{"formula": "gaseous ZnS⁻", "case": "doublet, anion of: zinc monosulfide", "xc": "ωB97X-D3(BJ)", "Zn–S interatomic distance [Å]": 2.125}